Computed values

compound & case & theory & remark & Arrhenius desorption activation energy of the intact molecule at 250 °C [eV] & log10 of the molecular desorption rate constant in s⁻¹ at 150 °C & log10 of the molecular desorption rate constant in s⁻¹ at 250 °C & log10 of the molecular desorption rate constant in s⁻¹ at 350 °C & log10 of the molecular desorption rate constant in s⁻¹ at 450 °C \\
\hline
α-cristobalite SiO2(101) with 4.9 OCH3 per nm² & aniline adsorbed, 1.63 nm² cell & transition-state theory on ωB97M-V//r2SCAN+rVV10 & not checked against measurements & 0.53 & 10.5 & 11.7 & 12.5 & 13.1 \\